DFT results

r2SCAN with HSE06's shift run on a-Ge9Te36Se55 (at.%) (remark: a learned potential made the glass; this method failed a lab check: Tauc gap, between like materials) finished: calculated E_Tauc = 0.888 eV
r2SCAN with HSE06's shift run on amorphous Pb50Bi15W10Te25 oxide (remark: a learned potential made the glass) finished: calculated E_Tauc = 3.40 eV, refractive index at 633 nm = 2.238
r2SCAN with HSE06's shift run on amorphous Si85Mg15 oxynitride with 50% N (remark: a learned potential made the glass) finished: calculated E_Tauc = 5.19 eV, refractive index at 633 nm = 1.773
r2SCAN with HSE06's shift run on a-Ta2O5–Bi2O3 (55 mol% Ta2O5, 45 mol% Bi2O3) (remark: a learned potential made the glass) finished: calculated E_Tauc = 4.02 eV, refractive index at 633 nm = 2.227
r2SCAN with HSE06's shift run on a-HfO2–La2O3 (94.2 mol% HfO2, 5.8 mol% La2O3) (remark: a learned potential made the glass) finished: calculated E_Tauc = 5.51 eV, refractive index at 633 nm = 2.086
r2SCAN with HSE06's shift run on a-Hf0.52Sc0.48O0.7N0.7 (remark: a learned potential made the glass) finished: calculated E_Tauc = 3.28 eV, refractive index at 633 nm = 2.473
r2SCAN with HSE06's shift run on a-La0.64Zr0.36O1.44N0.16 (remark: a learned potential made the glass) finished: calculated E_Tauc = 3.89 eV, refractive index at 633 nm = 2.182
r2SCAN with HSE06's shift run on amorphous Hf57Al43 oxide (remark: a learned potential made the glass) finished: calculated E_Tauc = 5.74 eV, refractive index at 633 nm = 1.951
r2SCAN with HSE06's shift run on a-SiO2–BaO–Al2O3–ZrO2 (60.4 mol% SiO2, 27.1 mol% BaO, 4.2 mol% Al2O3, 8.3 mol% ZrO2) (remark: a learned potential made the glass) finished: calculated E_Tauc = 5.94 eV, refractive index at 633 nm = 1.635
r2SCAN with HSE06's shift run on a-La2O3–Ta2O5–HfO2 (42.2 mol% La2O3, 41.3 mol% Ta2O5, 16.5 mol% HfO2) (remark: a learned potential made the glass) finished: calculated E_Tauc = 5.08 eV, refractive index at 633 nm = 2.069
r2SCAN with HSE06's shift run on a-Ag23As23S54 (at.%) (remark: a learned potential made the glass; this method failed a lab check: Tauc gap, between like materials) finished: calculated E_Tauc = 1.72 eV
r2SCAN with HSE06's shift run on amorphous Ca40B30Si30 oxide (remark: a learned potential made the glass) finished: calculated E_Tauc = 6.52 eV, refractive index at 633 nm = 1.613